rev-vdW-DF2 run on the reaction CH3C(CH3)CHC(CH3)CH3* → Hdmpd* + H* on Ru(10-11), Hdmpd: 2,4-dimethyl-1,3-pentadiene finished: d(C–H) at the transition state for the bond being cleaved = 1.39 Å, magnitude of the imaginary frequency at the transition state in the rigid-slab approximation = 577 1/cm, Q_ads^TS (Bader, net) = -0.29 e, ΔZPE‡ (forward) = -0.08 eV